SrV₂MoO₈ (C2/m) | r²SCAN | magnetization M: 0.17 Bohr magnetons per atom
FePd₃Au (C2/c), (001) surface plane, 4.5 Å thick film | GGA-PBEsol | magnetization M: 0.84 Bohr magnetons per atom
Co₃Ni (Pmmn), (100) surface plane, 11.9 Å thick film | HSE (remark: doubtful: the run may have ended in a false, metastable or unconverged electronic or spin state) | magnetization M: 1.63 Bohr magnetons per atom
Pd₂Ni (I4/mmm), (001) surface plane, 5.4 Å thick film | GGA-PBEsol | magnetization M: 0.51 Bohr magnetons per atom
Co3PtNi2 (C2/m) | r²SCAN | magnetization M: 1.24 Bohr magnetons per atom
Ca₄FeO₅ (I4/m), (100) surface plane, 11.0 Å thick film | GGA-PBEsol | magnetization M: 0.40 Bohr magnetons per atom
MnFe₂Pt (I4/mmm), (100) surface plane, 7.2 Å thick film | HSE12s (remark: not the ground state) | magnetization M: 2.82 Bohr magnetons per atom
ZrTiSn (I4/mmm), (001) surface plane, 7.8 Å thick film | PBEsol+SOC | magnetization M: 0.19 Bohr magnetons per atom